Calculated properties

Q: What does HSE06+SOC give for n-type carriers in Sr2P4O12·6H2O (P-1)?
A: The absolute Seebeck coefficient S(T = 300 K) at doping level N = 1e+18 cm⁻³ is -406 uV/K, the absolute Seebeck coefficient S(T = 300 K) at doping level N = 1e+19 cm⁻³ is -215 uV/K and the absolute Seebeck coefficient S(T = 300 K) at doping level N = 1e+20 cm⁻³ is -70 uV/K.

Task: estimate the r2SCAN+SOC result for p-type conduction in scheelite-type LuVO4 (I41/a).
Answer: absolute Seebeck coefficient S(T = 300 K) at doping level N = 1e+18 cm⁻³ 726 uV/K, absolute Seebeck coefficient S(T = 300 K) at doping level N = 1e+19 cm⁻³ 527 uV/K, absolute Seebeck coefficient S(T = 300 K) at doping level N = 1e+20 cm⁻³ 332 uV/K and absolute Seebeck coefficient S(T = 300 K) at doping level N = 1e+21 cm⁻³ 156 uV/K

Task: estimate the HSE06+SOC result for holes in AgZn2AlTe4 (I-42m).
Answer: absolute Seebeck coefficient S(T = 300 K) at doping level N = 1e+18 cm⁻³ 447 uV/K, absolute Seebeck coefficient S(T = 300 K) at doping level N = 1e+19 cm⁻³ 261 uV/K, absolute Seebeck coefficient S(T = 300 K) at doping level N = 1e+20 cm⁻³ 108 uV/K and absolute Seebeck coefficient S(T = 300 K) at doping level N = 1e+21 cm⁻³ 33 uV/K

Task: estimate the HSE06+SOC result for n-type carriers in K2Zn(H2P2O7)2·2H2O (P-1).
Answer: absolute Seebeck coefficient S(T = 300 K) at doping level N = 1e+18 cm⁻³ -407 uV/K, absolute Seebeck coefficient S(T = 300 K) at doping level N = 1e+19 cm⁻³ -216 uV/K and absolute Seebeck coefficient S(T = 300 K) at doping level N = 1e+20 cm⁻³ -70 uV/K

Q: What does HSE06+SOC give for electrons in Ca4Bi2O (I4/mmm)?
A: The absolute Seebeck coefficient S(T = 300 K) at doping level N = 1e+18 cm⁻³ is -335 uV/K, the absolute Seebeck coefficient S(T = 300 K) at doping level N = 1e+19 cm⁻³ is -154 uV/K and the absolute Seebeck coefficient S(T = 300 K) at doping level N = 1e+20 cm⁻³ is -49 uV/K.

Q: What does HSE06+SOC give for n-type carriers in Na3AgO2 (Ibam)?
A: The absolute Seebeck coefficient S(T = 300 K) at doping level N = 1e+18 cm⁻³ is -441 uV/K, the absolute Seebeck coefficient S(T = 300 K) at doping level N = 1e+19 cm⁻³ is -247 uV/K and the absolute Seebeck coefficient S(T = 300 K) at doping level N = 1e+20 cm⁻³ is -88 uV/K.

Task: estimate the r2SCAN+SOC result for p-type conduction in PbTe2 (Pa-3) (remark: The undoped crystal's own electrons and holes change the coefficient by 10 μV/K or more up to 10¹⁹ per cm³ at 300 K, up to 10¹⁹ at 600 K and up to 10²⁰ at 900 K, and the second set's often at heavier doping and lower temperature too. Those values hang on the gap, and on giving electrons and holes the same relaxation time. r2SCAN can close a real gap. HSE06 gives these bands no gap).
Answer: absolute Seebeck coefficient S(T = 300 K) at doping level N = 1e+18 cm⁻³ 16 uV/K, absolute Seebeck coefficient S(T = 300 K) at doping level N = 1e+19 cm⁻³ 105 uV/K and absolute Seebeck coefficient S(T = 300 K) at doping level N = 1e+20 cm⁻³ 45 uV/K

Task: estimate the HSE06+SOC result for electrons in AgRhSe2 (R-3m).
Answer: absolute Seebeck coefficient S(T = 300 K) at doping level N = 1e+18 cm⁻³ -479 uV/K, absolute Seebeck coefficient S(T = 300 K) at doping level N = 1e+19 cm⁻³ -284 uV/K, absolute Seebeck coefficient S(T = 300 K) at doping level N = 1e+20 cm⁻³ -115 uV/K and absolute Seebeck coefficient S(T = 300 K) at doping level N = 1e+21 cm⁻³ -30 uV/K

Q: What does HSE06+SOC give for n-type carriers in Al2GeO5 (Cmcm)?
A: The absolute Seebeck coefficient S(T = 300 K) at doping level N = 1e+18 cm⁻³ is -390 uV/K, the absolute Seebeck coefficient S(T = 300 K) at doping level N = 1e+19 cm⁻³ is -201 uV/K and the absolute Seebeck coefficient S(T = 300 K) at doping level N = 1e+20 cm⁻³ is -62 uV/K.

Task: estimate the r2SCAN+SOC result for p-type conduction in Ba6ZrO8 (Fm-3m).
Answer: absolute Seebeck coefficient S(T = 300 K) at doping level N = 1e+18 cm⁻³ 642 uV/K, absolute Seebeck coefficient S(T = 300 K) at doping level N = 1e+19 cm⁻³ 447 uV/K, absolute Seebeck coefficient S(T = 300 K) at doping level N = 1e+20 cm⁻³ 275 uV/K and absolute Seebeck coefficient S(T = 300 K) at doping level N = 1e+21 cm⁻³ 138 uV/K

Q: What does r2SCAN+SOC give for electrons in InAl4Sb5 (Imm2)?
A: The absolute Seebeck coefficient S(T = 300 K) at doping level N = 1e+18 cm⁻³ is -497 uV/K, the absolute Seebeck coefficient S(T = 300 K) at doping level N = 1e+19 cm⁻³ is -309 uV/K, the absolute Seebeck coefficient S(T = 300 K) at doping level N = 1e+20 cm⁻³ is -158 uV/K and the absolute Seebeck coefficient S(T = 300 K) at doping level N = 1e+21 cm⁻³ is -53 uV/K.

Q: What does HSE06+SOC give for holes in SrCd2P2 (P-3m1)?
A: The absolute Seebeck coefficient S(T = 300 K) at doping level N = 1e+18 cm⁻³ is 456 uV/K, the absolute Seebeck coefficient S(T = 300 K) at doping level N = 1e+19 cm⁻³ is 272 uV/K, the absolute Seebeck coefficient S(T = 300 K) at doping level N = 1e+20 cm⁻³ is 126 uV/K and the absolute Seebeck coefficient S(T = 300 K) at doping level N = 1e+21 cm⁻³ is 35 uV/K.